First-principles data

When potassium beryllium phosphide (KBe₄P₃) (No. 123) is calculated with r2SCAN meta-GGA, the high-frequency dielectric constant ε∞ (r2SCAN) is 7.21.

We ran r2SCAN meta-GGA on copper indium tungsten oxide (CuInW₂O₈) (No. 15) and found that its high-frequency dielectric constant ε∞ (r2SCAN) is 7.68.

When Sr2ZnSi2O7 (P-421m) is calculated with r2SCAN meta-GGA, the high-frequency dielectric constant ε∞ (r2SCAN) is 2.83.

We ran r2SCAN meta-GGA on Rb2Ga2B2P4O16(OH)2 (P-1) and found that its high-frequency dielectric constant ε∞ (r2SCAN) is 2.62.

We ran r2SCAN meta-GGA on NaSrHfNbO₆ (No. 216) and found that its high-frequency dielectric constant ε∞ (r2SCAN) is 4.49.

We ran r2SCAN meta-GGA on rubidium mercury sulfide (Rb₆HgS₄) (No. 186) and found that its high-frequency dielectric constant ε∞ (r2SCAN) is 3.63.

We ran r2SCAN meta-GGA on silver mercury oxide (Ag₂HgO₂) (No. 96) and found that its high-frequency dielectric constant ε∞ (r2SCAN) is 7.29.

When potassium tin selenide (K₂SnSe₃) (No. 2) is calculated with r2SCAN meta-GGA, the high-frequency dielectric constant ε∞ (r2SCAN) is 4.31.

When zirconium tin oxide (ZrSnO₄) (No. 65) is calculated with r2SCAN meta-GGA, the high-frequency dielectric constant ε∞ (r2SCAN) is 4.31.

When half-Heusler YPdSb (F-43m) is calculated with r2SCAN meta-GGA, the high-frequency dielectric constant ε∞ (r2SCAN) is 15.69.

When Sr₆CaHf(BO₃)₆ (No. 148) is calculated with r2SCAN meta-GGA, the high-frequency dielectric constant ε∞ (r2SCAN) is 3.04.

Experimentally, ZnS (zincblende, F-43m) has an electronic permittivity of 5. We ran r2SCAN meta-GGA on wurtzite ZnS (No. 186) and found that its high-frequency dielectric constant ε∞ (r2SCAN) is 5.38.